Calculations on BaTi₂N₃ (#71) with HSE03 yield a calculated electronic band gap of 0.00 eV.

With HSE06 hybrid DFT, we obtain for AlB2N2P (I-4m2) (-1.5% uniaxial strain along [110]) a calculated electronic band gap of 2.03 eV.

With r2SCAN+D3(BJ)-ATM, we obtain for CaBi₂SnO₆ (#146) (-0.5% uniaxial strain parallel to [112̄0]) a calculated electronic band gap of 3.48 eV.

With HSE06 hybrid DFT, we obtain for Ga3PAs2 (I-4m2) a calculated electronic band gap of 1.73 eV.

Calculations on SrHSI (#186) with TPSS yield a calculated electronic band gap of 4.27 eV.

With HSE12, we obtain for RbSnP (#160) a calculated electronic band gap of 1.66 eV.

With r2SCAN+SOC, we obtain for Pd₃Zn (#139) a calculated electronic band gap of 0.00 eV.

Calculations on AlInSe₂ (#8) with HSE06 hybrid DFT yield a calculated electronic band gap of 0.16 eV.